Calculated properties

compound, system, functional, bond length from Cu to the phenolic O of the ligand [Å], Cu–ligand carbonyl O bond length [Å], shortest Cu–OH2 bond length [Å], greatest copper–oxygen bond length to an aqua ligand [Å]
[Cu(C6H5O3)(H2O)4]⁺(aq), "octahedral, doublet, ligand bound by 1 carbonyl O and 1 phenolic O; ligand, in any protonation state: maltolate", B3LYP-D4/C-PCM with no outer waters, 1.942, 1.991, 2.039, 2.427